Calculations on an O atom (bonded to 2 Ga and 1 Zn; 3.16 Å from the defect) at an O vacancy (charge 0; the missing O was bonded to 1 In and 3 Zn; nearest metals In at 1.4 Å, Zn at 1.7 Å, Zn at 2.1 Å, Zn at 2.4 Å and Ga at 3.7 Å) in amorphous InGaZnO4 (cooled at 270 K/ps) with r2SCAN (remark: such values missed their lab check; a learned potential made the glass; the sign means little, as η is near 1) yield a ¹⁷O quadrupole coupling C_Q (eQV_zz/h) of -2.43 MHz and an EFG asymmetry parameter η of 0.92.